Simulation summary

| formula | symmetry | system | method | result |
|---|---|---|---|---|
| V2Hf2GeSi | #99 | - | DFT-LDA | density of states within about 0.2 eV of the Fermi energy 0.435 states/eV per atom |
| indium metal (In) | #221 | - | DFT (PBEsol) | density of states within about 0.2 eV of the Fermi energy 0.531 states/eV per atom; average Fermi velocity 13.71 10⁵ m/s; elastic modulus C11 89.88 GPa; elastic modulus C12 16.59 GPa; elastic modulus C44 -5.77 GPa |
| Si5C3Ge2 | #119 | (001) biaxial strain, ε∥ = +3%, ε⊥ = 0 | DFT (r2SCAN) | density of states within about 0.2 eV of the Fermi energy 0.097 states/eV per atom; strain energy 21.12 meV per atom; average in-plane stress (σxx + σyy)/2 (tensile > 0) 7.737 GPa |
| CrW2Ta2Zr | #12 | - | DFT (PBE) | density of states within about 0.2 eV of the Fermi energy 0.505 states/eV per atom |